Calculated properties

Compound & Space group & System & Theory & Remark & Result \\
\hline
HfSe$_2$Br$_2$ & #2 & - & vdW-DF-cx & - & computed band gap 1.4 eV \\
barium metatantalate (BaTa$_2$O$_6$) & #55 & - & HSE06 & - & volume 14 Å³/atom \\
Y$_2$NiAg & #38 & [001]–[100] shear strain: +6.75% & MACE-MPA-0 (machine-learned potential) & without LO-TO splitting & top optical phonon 168 cm-1 \\
Ca$_2$HFCl$_2$ & #115 & - & r²SCAN & - & computed smallest direct gap 4.951 eV \\